Calculated properties

1. MoNi2 in Cmcm: MACE-MPA-0 (machine-learned potential) bulk modulus B_0 238 GPa
2. NbRh3In2 in P4/mmm: GGA-PBEsol bulk modulus B_0 191 GPa